Computed values

K2SO3 [P-3m1, No. 164]; r²SCAN; B_0: 34 GPa
Ti2Ge3Si [Pmma], (001) surface; GGA-PBEsol; surface energy per unit area: 1.33 J/m2
tetrataenite (FeNi), (101) face; r²SCAN; H2O adsorption energy (r2SCAN): -0.56 eV; NH3 adsorption energy (r2SCAN): -0.88 eV; r²SCAN relative adsorption energy ΔΔE_ads(H2O − NH3): 0.318 eV
Gd2MnAl4Si2 [I4/mmm], (001) surface; RPBE; E_ad of H using RPBE: 0.20 eV
Sc6Al2O [Fm-3m, No. 225], face: (1 1 1); r²SCAN; surface energy of the most stable (111) termination: 1.23 J/m2; work function Φ of the (111) surface (lowest-energy termination): 3.80 eV
Ti2Ga [P63/mmc]; revTPSS; net spin moment: 0.00 μ_B/atom
Ca3Si2P4 [P21/c]; r²SCAN; cell volume per atom: 21.9 Å³ per atom
ZrAg2Si2 [I4/mmm], (114) surface; r²SCAN; surface energy per unit area: 0.93 J/m2
IrNb15N20 [Cm, No. 8]; r²SCAN; E_f: -1.08 eV atom⁻¹
Mg6Ni [Cmcm, No. 63], (100) face, spin-paired calculation; r²SCAN; work function: 3.50 eV
Y16HgSi31 [Fmm2, No. 42]; r²SCAN; net spin moment: 0.00 μ_B/atom
Sr3Hg2Tl [Cmmm, No. 65]; r²SCAN; E_f: -0.57 eV atom⁻¹
Ca4MnO5 [I4/m, No. 87]; r2SCAN+U; modulus of elasticity in shear: 79 GPa; E-modulus: 195 GPa
Ga2BiSb [I-42d]; r²SCAN; modulus of elasticity in shear: 30 GPa; E-modulus: 74 GPa
Pd3Te8 [R-3, No. 148], (01-12) face; r²SCAN; work function: 4.67 eV
Cu2GeTe2Se [Cmc21]; r2SCAN+rVV10; cell volume per atom: 24.6 Å³ per atom
Zn16Si16Sb31N [P1], no spin; HSEsol; E_f: -0.01 eV atom⁻¹
TiWNi6 [P4/mmm], (112) surface; r²SCAN (remark: on (112), S next to W, H to Ni and W); dissociation barrier of adsorbed H2S (r2SCAN): 0.27 eV; transition-state (TS) energy for H2S splitting at the r2SCAN level: -0.816 eV
AgSbP2Te6 [R-3, No. 148], (0001) face; the study of adsorption in HSE06 (starting from r2SCAN+rVV10's structures) (remark: at this coverage); HSE06 adsorption energy of H: 0.75 eV
8H-ZnS [P63mc]; r2SCAN+U, scaled to measurement; Mn²⁺ luminescence energy from r2SCAN+U: 2.17 eV
Y2Ni2Sn [Immm]; r2SCAN+rVV10; cell volume per atom: 19.6 Å³ per atom
monoclinic LiYO2 [P2_1/c, No. 14]; r²SCAN; modulus of elasticity in shear: 50 GPa; E-modulus: 132 GPa
CaGeF6 [R-3], (01-12) surface; r²SCAN; ionisation energy: 9.75 eV
skutterudite IrAs3; HSE; computed min. direct gap: 0.80 eV